compound	system	method	remark	lower limit of log10 of the uptake-rate ratio Cu(111)/SiO<sub>2</sub> at 150 °C	lower limit of log10 of the uptake-rate ratio Cu(111)/SiO<sub>2</sub> at 250 °C	lower limit of log10 of the uptake-rate ratio Cu(111)/SiO<sub>2</sub> at 350 °C	upper bound for the uptake rate on Cu(111) relative to that on SiO<sub>2</sub>, as log10, at 150 °C	upper bound for the uptake rate on Cu(111) relative to that on SiO<sub>2</sub>, as log10, at 250 °C	upper bound for the uptake rate on Cu(111) relative to that on SiO<sub>2</sub>, as log10, at 350 °C
clean Cu(111) vs. amorphous SiO<sub>2</sub> with 4.1 OH/nm²	initial uptake of HfCl4 after the inhibitor hexafluoroacetylacetone (enol) (100 Pa; a layer with a one-molecule gap in each cell wherever it stays), precursor gas at 10 Pa	transition-state theory on r2SCAN+rVV10 (no better than guessing on published processes)	this method missed its lab check on sticking probabilities; first steps on ideal surfaces, not a film's selectivity; one patch of a glass that a learned potential made; the limits are for a further step that takes 1 s or no time; the slab has a lower form; this approach missed its lab check on selectivity; uptake on Cu(111) is rough	-3.5	-5.9	-7.5	0.0	0.0	0.0